Simulation summary

DFT-HSE06 gives Co3Fe3Cu2 (Cmmm) (remark: doubtful: the cell isn't fully relaxed) a magnetic moment of 1.91 μ_B/atom.
DFT-r2SCAN gives L21 MnPd2In (+1% biaxial strain in the (001) plane) a magnetic moment of 1.11 μ_B/atom.
DFT-PBEsol predicts that HfTiCoIn (P4mm) (+2% uniaxial strain along [110]) has a magnetic moment of 0.00 μ_B/atom.
BLYP gives VAg4 (C2/m) a magnetic moment of 0.00 μ_B/atom.
DFT-HSE06 gives VRuCoAl (P4mm) a magnetic moment of 0.30 μ_B/atom.
DFT-r2SCAN gives Pt5PdCo6 (Immm) (+0.8% biaxial strain in the (001) plane) a magnetic moment of 1.22 μ_B/atom.
r²SCANh gives Ni2SiO4 (Fd-3m) (-1.5% uniaxial strain along [111]) a magnetic moment of 0.57 μ_B/atom.
DFT-r2SCAN gives layered LiCrO2 (-0.8% uniaxial strain along [0001]) (remark: not the ground state) a magnetic moment of 0.75 μ_B/atom.
DFT-r2SCAN gives PbMnWO6 (P312) (spins up-up-down-down) a magnetic moment of 0.00 μ_B/atom.
DFT-r2SCAN predicts that Co2Fe5Pd3 (P2/m) has a magnetic moment of 2.03 μ_B/atom.
rev-vdW-DF2 predicts that VZr2SSe5 (Cm) has a magnetic moment of 0.12 μ_B/atom.
DFT-r2SCAN predicts that MnFeCo3PtNi2 (P2/m) (+2.4% biaxial strain in the (001) plane) has a magnetic moment of 1.73 μ_B/atom.
rVV10 predicts that Co3AuAl4 (P3m1) has a magnetic moment of 0.41 μ_B/atom.
PBE+U predicts that FeRhF5 (C2/c) has a magnetic moment of 0.00 μ_B/atom.
DFT (LDA) predicts that U2Ni3Al (P6_3/mmc) (+2.4% uniaxial strain along [11-20]) has a magnetic moment of 0.25 μ_B/atom.
HSE12s gives Co2PdPtNi8 (C2/m) a magnetic moment of 1.10 μ_B/atom.